[r²SCAN] La3ScGe3 [P-6m2], (11-20) surface, 7.0 Å film: density of electronic states g(E) within roughly 0.2 eV on either side of the Fermi level = 0.693 states/eV per atom